{"compound": "alpha-cristobalite SiO2 (101) surface carrying 4.9 × 10¹⁴ single silanols/cm²", "system": "band of the Hf-O stretch of OH bonded to Hf and O (mixed with the skeletal bend at O bonded to Hf and O; one mode per cell) at the reacting site after the step O-HfCl3* + H2O2 → O-HfCl2(OOH)* + HCl (earlier: HfCl4 binds at O-H and loses Cl as HCl), cell area 1.6 nm²", "method": "r2SCAN+rVV10", "remark": "not checked against measurements; the product may have lower forms; less sure, as it couples to atoms that were held", "infrared band strength per cell for out-of-plane polarisation [km/mol]": 0.9}